Relaxed structures from a DFT study of these cases:
- an N vacancy with added H near the interface of h-BN on monolayer MoS2
- an N vacancy near the interface of h-BN on monolayer MoS2

They can include metastable forms and reference structures, such as a clean host or a free molecule. Learned potentials proposed many of the starting structures, and made any amorphous part.

A periodic cell (B126HMo26N125S52, charge +1, net moment 1 μB), relaxed in r2SCAN+rVV10:
330
Lattice="11.4384 0 0 0 19.8119 0 0 0 16.3476" pbc="T T T"
S 10.723 0.265 1.543
S 7.643 1.026 1.536
S 4.564 1.787 1.537
S 1.486 2.549 1.539
S 9.845 3.309 1.536
S 6.764 4.069 1.532
S 3.685 4.831 1.531
S 0.606 5.593 1.53
S 8.966 6.353 1.527
S 5.884 7.115 1.524
S 2.803 7.879 1.523
S 11.165 8.641 1.521
S 8.087 9.403 1.519
S 5.004 10.167 1.518
S 1.924 10.93 1.518
S 10.286 11.693 1.517
S 7.206 12.456 1.517
S 4.123 13.217 1.518
S 1.044 13.982 1.524
S 9.404 14.746 1.525
S 6.323 15.505 1.523
S 3.24 16.266 1.531
S 0.163 17.03 1.54
S 8.523 17.792 1.535
S 5.441 18.553 1.534
S 2.363 19.315 1.542
Mo 5.884 0.518 3.091
Mo 2.807 1.281 3.097
Mo 11.164 2.043 3.097
Mo 8.084 2.804 3.091
Mo 5.006 3.566 3.089
Mo 1.926 4.328 3.09
Mo 10.285 5.089 3.087
Mo 7.205 5.849 3.084
Mo 4.125 6.613 3.082
Mo 1.046 7.375 3.08
Mo 9.406 8.136 3.078
Mo 6.325 8.898 3.076
Mo 3.244 9.661 3.075
Mo 0.166 10.422 3.074
Mo 8.526 11.184 3.073
Mo 5.444 11.946 3.073
Mo 2.364 12.706 3.075
Mo 10.723 13.468 3.076
Mo 7.643 14.231 3.076
Mo 4.564 14.991 3.078
Mo 1.483 15.754 3.089
Mo 9.841 16.518 3.091
Mo 6.761 17.28 3.084
Mo 3.684 18.042 3.092
Mo 0.604 18.806 3.101
Mo 8.961 19.569 3.095
S 7.641 1.029 4.648
S 4.569 1.791 4.648
S 1.488 2.556 4.65
S 9.842 3.317 4.647
S 6.765 4.076 4.644
S 3.686 4.839 4.643
S 0.606 5.602 4.641
S 8.965 6.361 4.638
S 5.884 7.122 4.636
S 2.803 7.886 4.635
S 11.165 8.646 4.633
S 8.086 9.407 4.631
S 5.004 10.17 4.63
S 1.924 10.929 4.63
S 10.284 11.689 4.63
S 7.205 12.452 4.628
S 4.125 13.211 4.63
S 1.043 13.967 4.633
S 9.399 14.731 4.633
S 6.323 15.496 4.633
S 3.249 16.255 4.638
S 8.514 17.786 4.642
S 5.445 18.548 4.644
S 10.719 0.267 4.656
S 0.163 17.023 4.654
S 2.369 19.313 4.655
B 10.36 16.872 7.849
N 6.077 0.9 7.941
B 6.349 2.322 7.939
N 7.711 2.789 7.944
N 5.261 3.266 7.939
N 0.346 10.804 7.942
B 0.618 12.208 7.928
N 1.978 12.691 7.931
B 9.594 12.681 7.949
N 10.961 13.151 7.917
B 2.259 14.09 7.925
B 11.228 14.54 7.901
N 3.602 14.592 7.93
N 1.143 15.04 7.904
B 8.764 15.035 7.928
B 6.326 15.528 7.934
N 10.153 15.5 7.902
B 3.871 16.002 7.933
N 7.7 16 7.924
B 1.464 16.39 7.86
N 5.231 16.477 7.938
N 2.744 16.965 7.942
B 7.983 17.409 7.932
B 5.524 17.889 7.949
N 9.39 17.881 7.939
N 6.899 18.352 7.943
B 4.712 0.439 7.973
N 8.537 0.425 7.983
N 3.628 1.385 7.981
N 1.175 1.863 8.047
B 8.801 1.852 7.975
N 10.16 2.327 7.986
B 3.9 2.803 7.955
B 1.447 3.28 7.983
N 2.809 3.741 7.96
B 10.431 3.746 7.962
N 0.354 4.214 7.958
B 7.981 4.21 7.96
B 5.532 4.684 7.968
N 9.341 4.683 7.959
B 3.08 5.158 7.964
N 6.892 5.152 7.982
B 0.626 5.63 7.952
N 4.442 5.625 7.985
N 1.989 6.097 7.959
B 9.611 6.099 7.977
B 7.161 6.568 8.022
N 10.973 6.569 7.96
B 4.711 7.039 8.023
N 8.521 7.04 8.019
B 2.26 7.51 7.978
N 3.621 7.981 8.018
B 11.244 7.982 7.968
N 1.168 8.452 7.964
B 8.79 8.453 8.026
N 10.151 8.924 7.991
B 3.891 9.393 8.024
B 1.44 9.861 7.962
N 2.8 10.337 7.985
B 10.421 10.333 7.971
B 7.966 10.805 8.026
B 5.518 11.279 8.027
N 9.328 11.277 7.984
B 3.073 11.745 7.969
N 6.877 11.753 8.021
N 4.428 12.229 7.988
B 7.143 13.162 7.975
B 4.699 13.639 7.956
N 8.508 13.633 7.951
N 6.058 14.116 7.952
B 3.065 18.383 8.043
N 4.429 18.829 7.988
B 9.632 19.316 8.04
B 7.168 19.773 7.95
B 2.269 0.936 8.056
B 11.253 1.404 8.056
N 6.071 7.51 8.056
B 6.339 8.923 8.066
N 7.699 9.396 8.059
N 5.249 9.868 8.059
N 1.993 19.329 8.171
N 10.982 19.794 8.168
B 0.65 18.943 8.41
H 0.444 17.837 8.894
N 7.981 10.847 11.25
N 5.529 11.319 11.249
B 9.342 11.316 11.25
N 3.078 11.79 11.246
B 6.891 11.789 11.249
N 0.627 12.262 11.242
B 4.44 12.26 11.248
B 1.989 12.732 11.246
N 9.615 12.734 11.241
N 7.164 13.206 11.24
B 10.976 13.203 11.245
N 4.713 13.678 11.24
B 8.525 13.676 11.243
N 2.261 14.149 11.24
B 6.075 14.148 11.243
B 3.624 14.62 11.248
N 11.249 14.621 11.241
N 8.799 15.093 11.237
N 6.348 15.565 11.238
N 3.896 16.036 11.249
B 7.709 16.036 11.247
B 10.976 0.001 11.332
N 4.713 0.469 11.274
B 8.525 0.471 11.282
N 2.263 0.942 11.309
B 6.075 0.943 11.27
B 3.625 1.415 11.289
N 11.249 1.413 11.309
B 1.173 1.887 11.307
N 8.798 1.884 11.276
N 6.347 2.356 11.265
B 10.159 2.358 11.289
N 3.896 2.828 11.273
B 7.708 2.829 11.27
N 1.445 3.3 11.281
B 5.258 3.3 11.268
B 2.806 3.772 11.275
N 10.432 3.771 11.272
B 0.355 4.244 11.274
N 7.981 4.242 11.264
N 5.529 4.714 11.263
B 9.342 4.715 11.267
N 3.078 5.186 11.264
B 6.891 5.186 11.264
N 0.627 5.657 11.263
B 4.44 5.658 11.264
B 1.989 6.129 11.263
N 9.614 6.129 11.261
N 7.163 6.601 11.26
B 10.976 6.601 11.261
N 4.712 7.072 11.26
B 8.525 7.072 11.261
N 2.261 7.544 11.258
B 6.074 7.544 11.261
B 3.623 8.015 11.259
N 11.248 8.016 11.257
B 1.171 8.487 11.258
N 8.797 8.487 11.256
N 6.346 8.959 11.256
B 10.159 8.958 11.256
N 3.895 9.431 11.255
B 7.708 9.43 11.256
N 1.444 9.903 11.252
B 5.257 9.902 11.255
B 2.806 10.373 11.253
N 10.431 10.375 11.25
B 0.354 10.844 11.251
B 1.173 15.091 11.259
B 10.16 15.563 11.257
N 1.444 16.508 11.277
B 5.259 16.508 11.252
B 2.808 16.98 11.283
N 10.434 16.98 11.275
B 0.356 17.452 11.32
N 7.982 17.451 11.25
N 5.531 17.923 11.255
B 9.343 17.924 11.283
N 3.079 18.394 11.294
B 6.892 18.396 11.26
B 4.442 18.867 11.279
B 1.992 19.341 11.332
N 9.615 19.338 11.295
N 7.164 19.809 11.264
N 0.629 18.869 11.352
B 6.346 8.959 14.448
N 5.256 9.902 14.449
N 8.525 0.467 14.549
B 2.259 0.94 14.514
N 3.621 1.412 14.549
B 11.247 1.412 14.513
N 1.17 1.883 14.515
N 10.159 2.354 14.543
N 6.891 5.187 14.549
N 4.44 5.658 14.54
B 9.613 6.13 14.545
B 7.163 6.602 14.503
B 4.713 7.073 14.498
N 8.524 7.074 14.503
B 2.262 7.544 14.538
N 6.074 7.545 14.464
N 3.623 8.016 14.498
B 11.247 8.017 14.546
N 1.172 8.488 14.549
B 8.796 8.488 14.489
N 10.157 8.96 14.521
B 3.896 9.43 14.487
N 7.707 9.431 14.451
B 1.444 9.902 14.548
N 2.806 10.373 14.523
B 10.43 10.374 14.536
B 7.979 10.845 14.48
B 5.528 11.316 14.477
N 9.34 11.318 14.519
B 3.078 11.788 14.535
N 6.89 11.789 14.479
N 4.439 12.26 14.511
B 9.613 12.732 14.545
B 7.162 13.203 14.522
B 4.711 13.675 14.536
N 8.524 13.676 14.54
N 6.073 14.147 14.539
N 3.622 14.62 14.548
N 1.171 15.093 14.54
B 8.797 15.091 14.546
N 10.159 15.564 14.532
B 3.894 16.035 14.541
B 1.443 16.507 14.51
N 2.805 16.979 14.51
B 10.431 16.979 14.508
N 0.354 17.45 14.481
B 7.98 17.45 14.545
N 9.342 17.922 14.512
B 3.076 18.394 14.511
B 0.626 18.866 14.479
N 4.438 18.866 14.54
N 1.987 19.337 14.484
B 9.614 19.337 14.514
N 10.975 19.808 14.484
B 4.71 0.469 14.561
N 6.073 0.94 14.588
B 8.797 1.883 14.563
B 6.345 2.356 14.594
B 3.894 2.827 14.571
N 7.708 2.827 14.59
B 1.443 3.298 14.55
N 5.256 3.299 14.59
N 2.805 3.77 14.565
B 10.431 3.77 14.56
N 0.354 4.242 14.563
B 7.98 4.243 14.571
B 5.529 4.715 14.561
N 9.341 4.714 14.565
B 3.078 5.186 14.558
B 0.626 5.658 14.566
N 1.989 6.129 14.559
N 10.975 6.601 14.558
N 0.354 10.846 14.564
B 0.626 12.26 14.57
N 1.989 12.732 14.567
N 10.975 13.205 14.568
B 2.26 14.148 14.555
B 11.248 14.62 14.55
B 6.345 15.563 14.554
N 7.707 16.035 14.551
N 5.256 16.507 14.553
B 5.528 17.922 14.556
N 6.89 18.393 14.561
B 7.163 19.809 14.569

A periodic cell (B126HMo26N125S52), relaxed in r2SCAN+rVV10:
330
Lattice="11.4384 0 0 0 19.8119 0 0 0 16.3476" pbc="T T T"
S 2.097 0.325 1.525
S 10.455 1.085 1.518
S 7.372 1.849 1.515
S 4.295 2.614 1.515
S 1.217 3.375 1.511
S 9.574 4.138 1.51
S 6.492 4.904 1.511
S 3.415 5.667 1.51
S 0.338 6.43 1.51
S 8.695 7.194 1.513
S 5.614 7.956 1.515
S 2.536 8.717 1.517
S 10.896 9.481 1.52
S 7.815 10.242 1.523
S 4.734 11.001 1.526
S 1.654 11.764 1.531
S 10.014 12.527 1.534
S 6.934 13.284 1.532
S 3.853 14.046 1.539
S 0.773 14.809 1.544
S 9.135 15.569 1.536
S 6.054 16.33 1.535
S 2.974 17.092 1.542
S 11.334 17.852 1.535
S 8.255 18.613 1.526
S 5.174 19.376 1.527
Mo 8.693 0.584 3.074
Mo 5.614 1.347 3.074
Mo 2.535 2.11 3.071
Mo 10.894 2.87 3.066
Mo 7.813 3.632 3.067
Mo 4.733 4.395 3.067
Mo 1.656 5.157 3.065
Mo 10.015 5.919 3.066
Mo 6.934 6.681 3.068
Mo 3.854 7.443 3.069
Mo 0.777 8.205 3.071
Mo 9.135 8.967 3.074
Mo 6.054 9.728 3.077
Mo 2.975 10.488 3.08
Mo 11.334 11.252 3.084
Mo 8.254 12.014 3.085
Mo 5.175 12.774 3.088
Mo 2.094 13.537 3.095
Mo 10.453 14.301 3.096
Mo 7.374 15.062 3.089
Mo 4.296 15.824 3.096
Mo 1.215 16.587 3.098
Mo 9.573 17.35 3.088
Mo 6.495 18.111 3.084
Mo 3.416 18.873 3.089
Mo 0.335 19.635 3.081
S 2.096 0.34 4.633
S 10.451 1.099 4.628
S 7.374 1.857 4.627
S 4.293 2.62 4.626
S 1.215 3.381 4.622
S 9.575 4.14 4.621
S 6.492 4.902 4.623
S 3.412 5.664 4.622
S 0.337 6.424 4.622
S 8.696 7.186 4.625
S 5.613 7.948 4.627
S 2.535 8.707 4.629
S 10.896 9.469 4.632
S 7.815 10.232 4.634
S 4.735 10.99 4.637
S 1.654 11.751 4.642
S 10.012 12.517 4.643
S 6.936 13.28 4.642
S 9.13 15.572 4.644
S 6.06 16.335 4.645
S 11.332 17.863 4.641
S 8.253 18.626 4.637
S 5.179 19.387 4.638
S 3.858 14.041 4.65
S 0.774 14.807 4.657
S 2.978 17.099 4.655
B 10.563 16.952 7.779
N 9.36 17.744 7.823
B 0.468 18.512 7.782
B 9.576 19.159 7.846
N 10.944 19.584 7.837
B 4.684 0.223 7.926
N 8.496 0.274 7.896
B 2.201 0.633 7.89
N 6.046 0.714 7.93
N 3.574 1.139 7.917
B 11.233 1.182 7.898
N 1.156 1.629 7.896
B 3.871 2.568 7.936
B 1.44 3.054 7.927
N 2.8 3.53 7.928
B 3.087 4.951 7.941
N 2.006 5.903 7.936
B 2.29 7.321 7.926
N 3.656 7.794 7.923
N 1.205 8.271 7.928
B 3.943 9.211 7.922
B 1.488 9.689 7.925
N 5.309 9.689 7.935
N 2.856 10.155 7.916
B 10.48 10.167 7.949
N 0.404 10.641 7.939
B 8.04 10.642 7.947
B 5.598 11.107 7.944
N 9.402 11.124 7.935
N 6.963 11.594 7.939
B 9.688 12.547 7.926
B 7.253 13.017 7.94
N 8.621 13.516 7.917
B 8.917 14.95 7.894
N 10.306 15.477 7.879
N 7.778 15.839 7.903
B 8.006 17.253 7.882
N 6.896 18.18 7.911
N 1.887 18.991 7.879
B 7.142 19.597 7.911
B 8.783 1.68 7.95
B 6.33 2.128 7.967
N 10.15 2.135 7.955
N 7.693 2.613 7.996
N 5.237 3.059 7.973
B 10.433 3.548 7.99
N 0.36 4.01 7.965
B 7.981 4.024 8.032
B 5.529 4.479 7.996
N 9.347 4.494 8.038
N 6.893 4.962 8.04
B 0.642 5.429 7.967
N 4.45 5.428 7.967
B 9.632 5.909 8.033
B 7.183 6.378 8.032
N 10.996 6.38 7.998
B 4.738 6.846 7.962
N 8.547 6.855 8.043
N 6.102 7.325 7.995
B 11.279 7.797 7.97
B 8.833 8.272 8.002
B 6.39 8.742 7.97
N 10.196 8.748 7.979
N 7.753 9.222 7.978
B 3.141 11.568 7.953
N 4.506 12.042 7.969
B 0.685 12.061 7.963
N 2.054 12.51 7.98
N 11.046 13.027 7.957
B 4.788 13.454 8.014
N 6.149 13.939 7.977
B 11.335 14.452 8.018
B 6.415 15.352 7.957
N 5.311 16.28 7.991
B 5.536 17.698 7.96
B 3.054 18.125 8.02
N 4.419 18.621 7.957
B 2.338 13.913 8.078
N 3.699 14.383 8.096
B 3.962 15.795 8.086
N 1.258 14.852 8.203
N 2.869 16.72 8.209
B 1.586 16.196 8.56
H 0.889 16.796 9.299
B 6.174 0.656 11.245
N 8.898 1.599 11.236
N 6.446 2.071 11.236
B 10.26 2.071 11.238
N 3.995 2.543 11.239
B 7.808 2.543 11.234
N 1.544 3.014 11.233
B 5.356 3.015 11.237
B 2.906 3.486 11.235
N 10.532 3.486 11.228
B 0.455 3.958 11.229
N 8.08 3.959 11.233
N 5.629 4.43 11.238
B 9.442 4.43 11.231
N 3.178 4.902 11.233
B 6.991 4.902 11.237
N 0.727 5.374 11.228
B 4.54 5.374 11.237
B 2.089 5.846 11.232
N 9.715 5.846 11.233
N 7.263 6.318 11.24
B 11.076 6.318 11.232
N 4.812 6.79 11.239
B 8.626 6.79 11.238
N 2.362 7.262 11.234
B 6.175 7.262 11.24
B 3.724 7.734 11.237
N 11.349 7.734 11.235
B 1.273 8.206 11.237
N 8.899 8.206 11.239
N 6.447 8.677 11.24
B 10.26 8.678 11.24
N 3.996 9.149 11.24
B 7.809 9.149 11.241
N 1.546 9.621 11.244
B 5.359 9.621 11.242
B 2.907 10.093 11.248
N 10.533 10.093 11.246
N 8.083 10.565 11.242
N 5.632 11.036 11.246
B 6.994 11.508 11.246
N 7.264 19.525 11.247
N 4.812 0.184 11.262
B 8.627 0.184 11.252
N 2.361 0.654 11.278
B 3.723 1.127 11.259
N 11.349 1.126 11.257
B 1.272 1.598 11.255
B 0.457 10.565 11.256
B 9.445 11.037 11.25
N 3.18 11.508 11.266
N 0.73 11.98 11.286
B 4.542 11.979 11.266
B 2.091 12.452 11.305
N 9.718 12.452 11.268
N 7.267 12.923 11.252
B 11.08 12.924 11.306
N 4.816 13.394 11.287
B 8.629 13.395 11.268
B 6.177 13.866 11.27
B 3.726 14.337 11.346
N 8.902 14.81 11.287
N 6.449 15.281 11.271
B 7.811 15.753 11.275
B 5.359 16.224 11.305
N 8.084 17.167 11.273
N 5.631 17.639 11.284
B 9.446 17.638 11.311
B 6.993 18.11 11.263
B 4.54 18.581 11.302
B 2.09 19.052 11.347
N 9.716 19.053 11.284
B 11.079 19.523 11.305
N 2.365 13.865 11.369
N 11.352 14.338 11.373
B 1.276 14.809 11.441
B 10.263 15.281 11.353
N 3.999 15.752 11.367
B 2.909 16.694 11.439
N 10.536 16.696 11.385
B 0.46 17.164 11.449
N 3.179 18.109 11.369
N 0.729 18.58 11.382
N 1.552 16.22 11.545
B 8.094 3.95 14.449
N 9.455 4.422 14.431
N 7.005 4.893 14.446
B 9.727 5.837 14.438
N 8.638 6.78 14.439
B 8.911 1.593 14.529
B 6.46 2.064 14.522
N 10.272 2.064 14.517
B 4.009 2.535 14.545
N 7.822 2.536 14.489
B 1.557 3.007 14.534
N 5.371 3.007 14.516
N 2.919 3.479 14.542
B 10.544 3.479 14.476
N 0.467 3.951 14.493
B 5.644 4.422 14.491
B 3.192 4.894 14.532
B 0.739 5.366 14.495
N 4.554 5.365 14.517
N 2.101 5.837 14.53
B 7.277 6.308 14.454
N 11.088 6.309 14.467
B 4.826 6.779 14.524
B 2.374 7.252 14.548
N 6.188 7.251 14.495
B 11.361 7.723 14.507
N 1.284 8.195 14.549
B 8.91 8.194 14.485
B 6.46 8.666 14.521
N 10.271 8.666 14.509
N 7.821 9.138 14.515
B 10.544 10.081 14.547
B 8.093 10.553 14.547
B 5.643 11.026 14.547
B 3.192 11.498 14.544
N 4.554 11.97 14.532
N 2.103 12.441 14.535
B 4.825 13.385 14.518
B 2.376 13.856 14.523
N 6.187 13.857 14.532
N 3.737 14.328 14.501
N 1.287 14.799 14.544
B 6.459 15.272 14.546
B 4.008 15.743 14.516
N 5.37 16.215 14.528
N 2.92 16.686 14.533
B 4.826 0.176 14.563
N 8.639 0.178 14.582
B 2.374 0.648 14.571
N 6.188 0.649 14.559
N 3.736 1.12 14.565
B 11.361 1.121 14.561
N 1.285 1.592 14.56
N 3.736 7.723 14.559
B 4.009 9.139 14.562
B 1.557 9.61 14.562
N 5.371 9.61 14.552
N 2.92 10.083 14.568
N 0.468 10.554 14.561
N 9.455 11.025 14.562
N 7.004 11.498 14.554
B 0.742 11.969 14.557
B 9.729 12.44 14.575
B 7.276 12.913 14.557
N 11.091 12.912 14.569
N 8.639 13.384 14.579
B 11.364 14.327 14.571
B 8.911 14.799 14.589
N 10.274 15.27 14.595
N 7.821 15.743 14.584
B 1.559 16.213 14.551
B 10.546 16.686 14.605
N 0.469 17.157 14.59
B 8.094 17.158 14.6
B 5.642 17.629 14.556
N 9.456 17.63 14.622
B 3.191 18.1 14.554
N 7.004 18.102 14.587
B 0.741 18.572 14.59
N 4.553 18.573 14.556
N 2.102 19.044 14.574
B 9.728 19.046 14.605
B 7.277 19.517 14.579
N 11.09 19.517 14.598

A periodic cell (B126HMo26N125S52, charge +2), relaxed in r2SCAN+rVV10:
330
Lattice="11.4384 0 0 0 19.8119 0 0 0 16.3476" pbc="T T T"
S 10.724 0.752 1.538
S 7.64 1.514 1.531
S 4.56 2.278 1.532
S 1.484 3.041 1.531
S 9.844 3.802 1.528
S 6.761 4.565 1.527
S 3.681 5.33 1.527
S 0.605 6.092 1.526
S 8.966 6.854 1.526
S 5.883 7.618 1.526
S 2.803 8.381 1.527
S 11.166 9.143 1.529
S 8.087 9.906 1.53
S 5.004 10.668 1.531
S 1.924 11.429 1.536
S 10.285 12.192 1.538
S 7.203 12.952 1.538
S 4.121 13.712 1.543
S 9.403 15.236 1.547
S 6.319 15.995 1.543
S 8.521 18.279 1.541
S 5.438 19.041 1.54
S 2.361 19.803 1.544
S 1.044 14.475 1.551
S 3.239 16.756 1.552
S 0.163 17.518 1.554
Mo 8.959 0.25 3.091
Mo 5.881 1.011 3.09
Mo 2.802 1.774 3.092
Mo 11.162 2.536 3.087
Mo 8.082 3.296 3.083
Mo 5.002 4.06 3.084
Mo 1.923 4.823 3.083
Mo 10.284 5.584 3.082
Mo 7.204 6.346 3.081
Mo 4.123 7.109 3.082
Mo 1.045 7.87 3.083
Mo 9.406 8.632 3.083
Mo 6.325 9.395 3.084
Mo 3.244 10.155 3.086
Mo 0.165 10.916 3.09
Mo 8.525 11.679 3.09
Mo 5.443 12.44 3.093
Mo 2.363 13.2 3.102
Mo 10.723 13.963 3.104
Mo 7.641 14.726 3.097
Mo 4.561 15.487 3.104
Mo 1.483 16.248 3.115
Mo 9.839 17.013 3.106
Mo 6.76 17.774 3.096
Mo 3.682 18.536 3.103
Mo 0.602 19.3 3.105
S 10.716 0.767 4.646
S 7.64 1.524 4.641
S 4.563 2.286 4.643
S 1.482 3.05 4.641
S 9.842 3.808 4.638
S 6.763 4.568 4.638
S 3.682 5.332 4.638
S 0.604 6.093 4.638
S 8.965 6.853 4.638
S 5.883 7.616 4.638
S 2.803 8.376 4.639
S 11.165 9.136 4.641
S 8.086 9.899 4.641
S 5.004 10.659 4.642
S 1.924 11.415 4.647
S 10.283 12.179 4.65
S 7.204 12.944 4.647
S 8.515 18.29 4.65
S 2.365 0.003 4.655
S 4.126 13.703 4.654
S 1.043 14.465 4.668
S 9.397 15.23 4.657
S 6.324 15.996 4.651
S 3.246 16.759 4.668
S 0.16 17.523 4.671
S 5.444 19.049 4.65
N 8.491 0.322 7.913
N 6.038 0.776 7.929
B 11.22 1.286 7.947
B 8.768 1.746 7.937
N 10.133 2.206 7.944
N 1.173 8.334 7.941
B 1.451 9.746 7.924
N 2.815 10.219 7.918
N 0.363 10.698 7.933
B 3.094 11.626 7.915
N 4.455 12.102 7.925
N 2.002 12.577 7.944
B 7.183 13.05 7.934
B 4.733 13.506 7.945
N 6.091 13.992 7.923
B 6.353 15.399 7.916
N 7.721 15.884 7.931
B 7.942 17.297 7.924
N 6.866 18.238 7.917
B 9.561 19.212 7.933
B 7.126 19.657 7.913
B 4.679 0.298 7.962
B 2.231 0.772 7.997
N 3.586 1.232 7.982
N 1.148 1.711 7.959
B 6.318 2.2 7.962
B 3.871 2.664 7.976
N 7.682 2.674 7.971
B 1.429 3.145 7.951
N 5.232 3.135 7.995
N 2.789 3.606 7.971
B 10.414 3.629 7.965
N 0.341 4.083 7.955
B 7.963 4.094 8.016
B 5.515 4.557 8.032
N 9.326 4.562 8.01
B 3.069 5.03 7.987
B 0.62 5.505 7.965
N 4.43 5.499 8.032
N 1.982 5.972 7.969
B 9.606 5.98 8.021
N 10.97 6.447 7.987
B 4.711 6.916 8.036
B 2.261 7.389 7.964
N 3.624 7.86 7.993
B 11.248 7.863 7.97
B 8.799 8.335 8.03
B 6.352 8.803 8.034
N 10.161 8.809 7.988
B 3.904 9.272 7.965
N 7.714 9.282 8.031
N 5.266 9.748 7.989
B 10.439 10.221 7.96
B 7.993 10.693 7.981
B 5.545 11.157 7.95
N 9.357 11.176 7.964
N 6.908 11.641 7.956
B 0.641 12.104 7.966
B 9.636 12.585 7.969
N 11.001 13.072 8.021
N 8.552 13.54 7.962
N 3.641 14.452 8.048
B 8.812 14.945 7.976
N 5.259 16.343 7.953
B 10.322 16.837 8.024
H 0.163 17.446 8.05
B 5.509 17.758 7.96
N 9.32 17.788 7.953
N 4.403 18.686 8.014
B 0.582 18.81 8.03
N 10.933 19.658 7.964
N 6.877 5.03 8.06
B 7.157 6.447 8.071
N 8.52 6.921 8.061
N 6.072 7.39 8.071
B 2.29 13.965 8.087
N 10.215 15.447 8.082
B 3.921 15.854 8.091
N 1.942 19.117 8.089
B 11.293 14.462 8.186
B 3.068 18.193 8.186
N 1.21 14.908 8.413
N 2.835 16.787 8.416
B 1.745 16.084 9.018
N 1.467 16.327 10.598
B 0.333 17.309 10.954
B 1.169 14.873 11.053
B 2.862 16.83 11.053
N 10.445 16.814 11.079
N 0.633 18.691 11.081
N 2.264 0.767 11.231
N 11.253 1.24 11.234
B 1.175 1.721 11.247
N 2.265 13.988 11.216
B 3.636 14.448 11.239
N 11.257 14.458 11.18
N 8.808 14.929 11.234
B 10.159 15.393 11.167
N 3.898 15.872 11.215
N 7.991 17.285 11.245
B 9.344 17.764 11.196
N 3.082 18.224 11.183
B 1.998 19.179 11.169
N 9.621 19.17 11.2
B 10.975 19.649 11.193
N 4.716 0.3 11.282
B 8.527 0.309 11.252
B 6.08 0.778 11.284
B 3.629 1.248 11.271
N 8.802 1.716 11.256
N 6.35 2.187 11.274
B 10.161 2.192 11.258
N 3.898 2.657 11.273
B 7.711 2.664 11.271
N 1.447 3.128 11.259
B 5.26 3.134 11.277
B 2.809 3.605 11.269
N 10.435 3.601 11.262
B 0.357 4.076 11.265
N 7.983 4.074 11.267
N 5.531 4.545 11.27
B 9.344 4.548 11.268
N 3.08 5.016 11.266
B 6.893 5.02 11.27
N 0.63 5.488 11.264
B 4.442 5.491 11.27
B 1.991 5.961 11.268
N 9.617 5.961 11.265
N 7.166 6.434 11.266
B 10.978 6.433 11.268
N 4.714 6.905 11.266
B 8.527 6.905 11.268
N 2.264 7.376 11.267
B 6.076 7.377 11.269
B 3.625 7.847 11.27
N 11.251 7.848 11.268
B 1.174 8.317 11.272
N 8.8 8.321 11.268
N 6.349 8.794 11.268
B 10.161 8.789 11.274
N 3.898 9.265 11.272
B 7.711 9.262 11.273
N 1.447 9.736 11.277
B 5.26 9.734 11.274
B 2.809 10.203 11.283
N 10.435 10.208 11.278
B 0.357 10.672 11.284
N 7.984 10.682 11.275
B 9.345 11.147 11.284
N 5.533 11.154 11.276
N 3.082 11.626 11.287
B 6.896 11.621 11.28
N 0.632 12.096 11.279
B 4.445 12.091 11.284
B 1.992 12.556 11.28
N 9.621 12.569 11.28
N 7.17 13.042 11.277
B 10.979 13.027 11.269
N 4.717 13.514 11.276
B 8.531 13.507 11.272
B 6.083 13.981 11.283
N 6.354 15.4 11.28
B 7.715 15.871 11.261
B 5.272 16.345 11.279
N 5.537 17.756 11.277
B 6.901 18.233 11.275
B 4.455 18.704 11.272
N 7.169 19.642 11.267
N 1.173 14.927 14.416
B 1.444 16.341 14.407
N 2.806 16.814 14.412
B 10.431 16.813 14.44
N 0.355 17.285 14.38
B 0.627 18.701 14.436
N 1.989 19.172 14.445
B 2.261 0.776 14.514
N 3.623 1.247 14.543
B 11.249 1.248 14.525
N 1.172 1.718 14.531
N 10.16 2.191 14.546
N 7.709 2.663 14.545
N 5.259 3.135 14.539
B 10.432 3.608 14.545
B 7.981 4.08 14.51
B 5.532 4.551 14.503
N 9.343 4.551 14.512
B 3.081 5.023 14.543
N 6.893 5.022 14.472
N 4.442 5.493 14.501
B 9.615 5.966 14.507
B 7.165 6.437 14.462
N 10.976 6.437 14.54
B 4.715 6.908 14.495
N 8.526 6.909 14.469
N 6.075 7.38 14.46
N 3.625 7.851 14.532
B 8.798 8.322 14.504
B 6.348 8.793 14.495
N 10.159 8.795 14.545
N 7.708 9.266 14.501
N 5.258 9.737 14.528
B 7.981 10.679 14.545
N 1.99 12.57 14.532
B 9.615 12.567 14.549
N 10.978 13.042 14.516
B 4.713 13.511 14.543
N 8.526 13.512 14.547
B 2.262 13.982 14.481
N 3.623 14.456 14.483
B 11.249 14.454 14.464
B 8.798 14.926 14.519
B 6.346 15.398 14.546
N 10.16 15.398 14.45
B 3.895 15.87 14.475
N 7.709 15.87 14.534
N 5.256 16.342 14.514
B 7.981 17.285 14.533
B 5.529 17.757 14.537
N 9.343 17.756 14.483
B 3.078 18.23 14.46
N 4.439 18.7 14.513
B 9.615 19.172 14.51
N 10.977 19.643 14.475
B 4.712 0.305 14.552
N 8.527 0.303 14.557
N 6.074 0.775 14.577
B 8.798 1.721 14.556
B 6.348 2.193 14.559
B 3.897 2.664 14.553
B 1.445 3.136 14.558
N 2.808 3.606 14.555
N 0.356 4.078 14.559
B 0.628 5.494 14.558
N 1.991 5.965 14.557
B 2.263 7.38 14.561
B 11.249 7.851 14.559
N 1.173 8.323 14.583
B 3.897 9.265 14.55
B 1.445 9.737 14.589
N 2.808 10.21 14.581
B 10.432 10.209 14.568
N 0.356 10.683 14.585
B 5.53 11.151 14.556
N 9.342 11.154 14.56
B 3.079 11.624 14.565
N 6.892 11.625 14.559
B 0.628 12.096 14.551
N 4.441 12.097 14.559
B 7.164 13.038 14.566
N 6.074 13.984 14.556
N 6.891 18.228 14.559
B 7.164 19.645 14.573
